1. HfCuGa in P63/mmc: r²SCAN formation enthalpy -0.43 eV/atom
2. Al1 As3 Ga2 in I-4m2: r²SCAN magnetization M 0.00 μ_B/atom
3. (13-1) O1 Ta6 surface in C2/m: r²SCAN work function 4.58 eV
4. Fe1 Ga1 La2 O6 in P2_1/c: r2SCAN+U atomic volume 12.1 Å³/atom